1. Ag2 In1(010) surface (Pnma, No. 62), 4.2-Å-thick slab: DFT-LDA (remark: doubtful) electronic density of states near the Fermi level (within about 0.2 eV) 0.266 states/eV per atom
2. Cd5 Se2 Te3(100) surface (Imm2, No. 44), 6.7-Å-thick slab: HSE06 hybrid DFT surface energy γ 0.28 J/m^2
3. Ag3 Co2 Cu4 In1 (Amm2, No. 38): r2SCAN meta-GGA electronic density of states near the Fermi level (within about 0.4 eV) 0.417 states/eV per atom, spin polarization near EF -29.85 %, maximum local spin moment 1.832 μ_B
4. Cu1 La3 (Imm2, No. 44), neutral vacancy on the Cu sublattice (VCu), 36-atom supercell: HSE12s electronic density of states near the Fermi level (within about 0.4 eV) 0.950 states/eV per atom
5. Rh8 V1 (I4/mmm, No. 139): HSEsol theoretical band gap 0.00 eV
6. As1 Se5 Y6 (C2/m, No. 12), neutral vacancy on the Se sublattice (VSe) (site 2 of 3), 36-atom supercell: r2SCAN meta-GGA average outward displacement of the defect's nearest neighbors -0.046 angstrom, max. displacement of host atoms 0.068 angstrom
7. Cu8 Ga6 Ni1 (R-3, No. 148): GGA-PBEsol formation energy -0.09 eV/atom
8. Au1 Ba1 Ge1 (P6_3/mmc, No. 194): optB88-vdW electronic density of states near the Fermi level (within about 0.4 eV) 0.740 states/eV per atom
9. Na4H12N8C8O11F (Cm, No. 8): r2SCAN meta-GGA maximum local spin moment 0.468 μ_B
10. P3 S1 Sc8 Te3 (R-3m, No. 166), neutral vacancy on the P sublattice (VP), 30-atom supercell: GGA-PBEsol electronic density of states near the Fermi level (within about 0.4 eV) 0.561 states/eV per atom
11. As1 Bi2 Te1(10-10) surface (R-3m, No. 166), 7.8-Å-thick slab: r²SCAN+SOC (remark: doubtful) electronic density of states near the Fermi level (within about 0.2 eV) 0.527 states/eV per atom
12. RbGeF2Cl (P21/m), Br substituting for Cl, 1 in 6: r2SCAN meta-GGA lattice parameter along the a axis 5.625 angstrom, lattice parameter b 6.189 angstrom, c-axis length 7.357 angstrom, mean dopant–nearest-neighbour distance 2.567 angstrom, per-atom volume change ΔV/V0 1.845 %
13. Ta5Nb4Ru (P4/mmm): PET-MAD-S 1.6 (machine-learned potential) formation energy -0.10 eV/atom
14. Cs1 Se2 Y1 (R-3m, No. 166): HSE06 hybrid DFT theoretical band gap 2.62 eV
15. Pt1 Si1 Ti1 (Pnma, No. 62), neutral Li interstitial (Li(i)), 24-atom supercell: DFT-LDA (remark: doubtful) total magnetic moment per cell 0.215 μ_B, maximum local spin moment 0.039 μ_B
16. O4 Sn1 V1(110) surface (I4_1md, No. 109), 6.9-Å-thick slab: r2SCAN meta-GGA total magnetic moment per atom 0.17 μB per atom